DFT results

NiCuZn4 [#191] / PBE / volume 13.3 Å³/atom
RbYCr2O6 [#123], alternating spin-up and spin-down (100) planes / PBE / volume 11.2 Å³/atom
HfGeSi4N8 [#160] / GFN1-xTB (tight binding) / volume 9.7 Å³/atom
half-Heusler LiMgP, uniaxial strain ε = +0.5% along [110] / PET-OMat-S (machine-learned potential) / volume 18.1 Å³/atom
FeCoNi2 [#25], uniaxial strain ε = +1% along [001] / optB86b-vdW / volume 10.8 Å³/atom
SnGe7 [Amm2], +2% uniaxial strain along [100] / GFN1-xTB (tight binding) / volume 25.4 Å³/atom
BiS [#225] / PET-OMAD-S (machine-learned potential) / volume 25.1 Å³/atom
CuCd [#221], biaxially strained by +1% in the (001) plane / LAK / volume 17.2 Å³/atom
Ta2SiGe [#25], uniaxial strain ε = +1% along [010] / PET-OMAD-S (machine-learned potential) / volume 16.0 Å³/atom
TaO2F [#131], at a pressure of 4.5 GPa / WC / volume 14.7 Å³/atom
HfCoSi [#216] / LDA / volume 15.2 Å³/atom
WSe3 [#191] / PBEsol / volume 31.7 Å³/atom